DFT results

## Mg3B5C [Amm2, orthorhombic], +2.4% biaxial (010) strain at constant perpendicular cell length
vdW-DF-cx results
density of states within about 0.2 eV of the Fermi energy: 0.160 states/eV per atom

## RbCaI3 [Pnma]
RPBE results
conduction-band effective mass: 0.78 m₀